DFT results

* beta-silicon nitride, H interstitial, spin magnetic moments of 1 and 0 μB in charge states 0 and -1, respectively, metastable in charge state 0: HISS + one-dimensional multiphonon theory with HSE06 coupling (remark: one charge is never the lowest (negative U); such values missed their lab check badly, and real capture can be far faster) direct multiphonon capture cross-section at 300 K (electron capture at charge 0) 1.3e-20 cm²
* monoclinic hafnia, Pd incorporated on the Hf sublattice, μ_tot(q = -2) = 0 μB, μ_tot(q = -3) = 1 μB: HSE06 + one-dimensional multiphonon theory (remark: other routes probably dominate; such values missed their lab check badly, and real capture can be far faster) direct multiphonon capture cross-section at 300 K (electron capture at charge -2) 1.1e-21 cm², direct multiphonon capture cross-section at 150 K (electron capture at charge -2) 9e-23 cm², direct multiphonon capture cross-section at 450 K (electron capture at charge -2) 3.4e-21 cm², direct multiphonon capture coefficient at 300 K (electron capture at charge -2) 1.1e-14 cm³/s, activation energy of the capture cross-section near 300 K (electron capture at charge -2) 0.08 eV
* 4H-silicon carbide, N interstitial, μ_tot(q = +2) = 1 μB, μ_tot(q = +1) = 0 μB: HSE06 + one-dimensional multiphonon theory (remark: such values missed their lab check badly, and real capture can be far faster) direct multiphonon capture cross-section at 300 K (hole capture at charge +1) 1.3e-18 cm², direct multiphonon capture cross-section at 150 K (hole capture at charge +1) 1.7e-19 cm², direct multiphonon capture cross-section at 450 K (hole capture at charge +1) 3.8e-18 cm², direct multiphonon capture coefficient at 300 K (hole capture at charge +1) 1.2e-11 cm³/s, activation energy of the capture cross-section near 300 K (hole capture at charge +1) 0.07 eV
* diamond cubic Si (Fd-3m), N on Si's site, net spin 0 μB at charge +1 and 1 μB at charge 0: HSE06 + one-dimensional multiphonon theory (remark: the carrier changes its orbital on the way; such values missed their lab check badly, and real capture can be far faster) direct multiphonon capture cross-section at 300 K (hole capture at charge 0) 1e-14 cm², direct multiphonon capture cross-section at 150 K (hole capture at charge 0) 1.4e-14 cm², direct multiphonon capture cross-section at 450 K (hole capture at charge 0) 7.9e-15 cm², direct multiphonon capture coefficient at 300 K (hole capture at charge 0) 1.6e-07 cm³/s, activation energy of the capture cross-section near 300 K (hole capture at charge 0) -0.01 eV
* wurtzite GaN (P63mc), Ru on Ga's site, net spin 3 μB at charge 0 and 4 μB at charge -1, in a metastable form at charge 0: HISS + one-dimensional multiphonon theory with HSE06 coupling (remark: a lower electronic state was found; the spin is unsure; from an extrapolated curve; other routes probably dominate; such values missed their lab check badly, and real capture can be far faster) direct multiphonon capture cross-section at 300 K (hole capture at charge -1) 1.3e-24 cm²
* IGZO (P2/m, No. 10), complex formed by a vacant O site and Mg incorporated on the Zn sublattice, ordered-cation cell, O site, neighbours 3 In + 1 Zn, d_avg = 2.12 Å, M = 1 μB (q = +1), M = 0 μB (q = 0), metastable at q = 0: DD-r2SCAN + one-dimensional multiphonon theory with HSE06 coupling (remark: one charge is never the lowest (negative U); the pair isn't bound at some charges; near or past the s-wave limit, so it only shows fast capture; such values missed their lab check badly, and real capture can be far faster) direct multiphonon capture cross-section at 300 K (electron capture at charge +1) 3.8e-12 cm²